DFT results

yttrium hexaboride (YB6) (Pm-3m), isolated Fe solute atom; r2SCAN meta-GGA (remark: it replaces Y; with a chemical potential of -3.23 eV for the replaced atom); heat of solution ΔH_sol from the pure element 1.22 eV